First-principles data

crystal  space group  method  ΔE_f [eV per atom]
monoclinic Li2V2O5  C2/m, #12  DFT-r2SCAN  -2.53